Computed values

r2SCAN+rVV10 predicts that a top Cd atom (originally bonded to 7 F) carrying 2 acac (the surface has 2 F fewer) on CdF₂(111) slab (1.50 nm^2 surface supercell) has an atomic charge of Cd from Bader analysis of 1.50 e, a total Bader charge on the ligands of -1.24 e, a Δz(Cd), outward positive of 0.05 Å, a d_min(Cd–surface) of 2.25 Å and a CN of Cd to the surface (remaining bonds, excluding ligands) of 5.

DFT (r2SCAN) predicts that cadmium incorporated on the indium sublattice in ZnInGaO₄ (indium gallium zinc oxide) (R3m, No. 160) (remark: this charge state isn't settled) has a cadmium Bader net charge at a total defect charge of +1 of 1.30 e.

DFT (r2SCAN) predicts that cadmium incorporated on the aluminum sublattice in GaAl₃P₄ (P-43m, No. 215) (atomically ordered alloy) has a cadmium Bader net charge at a total defect charge of 0 of 0.60 e and a cadmium Bader net charge at a total defect charge of -1 of 0.59 e.

DFT (r2SCAN) gives cadmium incorporated on the zirconium sublattice in zircon-type ZrSiO₄ a cadmium Bader net charge at a total defect charge of 0 of 1.44 e and a cadmium Bader net charge at a total defect charge of -2 of 1.45 e.